DFT results

Compound & Space group & Theory & Mean atomic volume [Å3/atom] \\
\hline
sodium tantalum niobium oxide (Na$_{2}$TaNbO$_{6}$) & R$\bar{3}$ & DFT-LDA & 11.5 \\